Simulation summary

HgFeCl2 (space group C2/m) by DFT-HSE06 => calculated band gap 0.81 eV
Sc3Zr2Zn (space group P4/mmm) by DFT-r2SCAN (remark: metallic, and in good metals electrons carry most of the heat) => bulk over shear modulus 1.78, longitudinal sound speed 5.11 km/s, transverse sound speed 2.90 km/s, mean sound speed 3.22 km/s, Debye temperature 342 K, minimum lattice thermal conductivity 0.77 W/(m K)